Calculated properties

Within r²SCAN+rVV10, tetragonal Cd5OS4 [I-4] is found to have a shear modulus μ of 16 GPa and an elastic modulus of 44 GPa. triclinic BaVO3 [P1] was studied in r²SCAN+U, where its shear modulus μ equals 71 GPa and its elastic modulus equals 178 GPa. Within r²SCAN+rVV10, monoclinic Ca5Sb2Te2 [C2/m] is found to have a shear modulus μ of 17 GPa and an elastic modulus of 42 GPa. tetragonal Sc3Rh5B2 [P4/mbm] was studied in r²SCAN+rVV10, where its shear modulus μ equals 96 GPa and its elastic modulus equals 247 GPa. Within r²SCAN+rVV10, tetragonal NaAg8Al4 [I4/mmm] is found to have a shear modulus μ of 36 GPa and an elastic modulus of 96 GPa. Within r²SCAN+rVV10, stibioclaudetite (SbAsO3) is found to have a shear modulus μ of 19 GPa and an elastic modulus of 45 GPa. Within r²SCAN, orthorhombic LaAl5 [Cmcm] is found to have a shear modulus μ of 31 GPa and an elastic modulus of 81 GPa. Within r²SCAN, orthorhombic LuPt [Pnma] is found to have a shear modulus μ of 38 GPa and an elastic modulus of 102 GPa. triclinic (H3O)4HfOsF12 [P-1] was studied in r²SCAN+rVV10, where its shear modulus μ equals 10 GPa and its elastic modulus equals 24 GPa. tetragonal dihafnium selenide (Hf2Se) [P4/nmm] was studied in r²SCAN+rVV10, where its shear modulus μ equals 55 GPa and its elastic modulus equals 142 GPa. Within r²SCAN, monoclinic CoMoC2O4N2H8 [P21/c] is found to have a shear modulus μ of 9 GPa and an elastic modulus of 23 GPa. Within r²SCAN, monoclinic Cs8Cd7In8MoF48 [Cm] is found to have a shear modulus μ of 17 GPa and an elastic modulus of 43 GPa. Within r²SCAN+rVV10, orthorhombic Y3GaC3 [Pmma] is found to have a shear modulus μ of 55 GPa and an elastic modulus of 138 GPa. Ca3Ga3Si2 [Cmcm] was studied in r²SCAN, where its shear modulus μ equals 27 GPa and its elastic modulus equals 68 GPa. Within r²SCAN, tetragonal Ag8Cd15Al8IrO32 [I-4] is found to have a shear modulus μ of 18 GPa and an elastic modulus of 51 GPa. Within r²SCAN, orthorhombic Sc3AuN [Imma] is found to have a shear modulus μ of 62 GPa and an elastic modulus of 160 GPa.